Simulation summary

Compound, Space group, System, Functional, Remark, Result
Sr₂RuHfO₆, I4/m, -, PBE, -, average DOS within approximately ±0.2 eV of the Fermi level 0.282 states/eV per atom; spin polarization around the Fermi energy -98.77 %; maximum local spin moment 1.401 μB
Sc3In2N5, I4/mmm, +0.75% uniaxial strain along [001], r2SCAN, -, me* 0.35 m0
Pb₂GeSi₅, Cm, -, PBE, -, average Pb-site bond length (4 nearest neighbors) 2.698 Å
Sn₂ScTaO₆, Fm-3m, -, PBEsol, -, calculated band gap 1.8 eV
MgZn₄O₅, R3m, ε_biax = -1.5% in the (0001) plane, rigid-ion Morse (force field), -, strain energy Es 4.154 meV atom⁻¹; average of the two in-plane principal stresses (tension taken as positive) -3.835 GPa
Hf₂TiS₃Se₃, -, "two-dimensional (2D) nanosheet, biaxially strained in plane by +3%", PET-OMat-S+D3(BJ) (machine-learned potential), -, lowest zone-centre optic mode frequency (negative when imaginary) 51.25 cm^-1
Se, Pbam, -, PBE+D3(BJ), doubtful, average vF 11.59 10⁵ m/s
MnFePtPd, Pmmm, on the lattice of MnFePtNi, PBE, -, average DOS within approximately ±0.2 eV of the Fermi level 1.114 states/eV per atom; spin polarization around the Fermi energy -19.92 %; maximum local spin moment 3.261 μB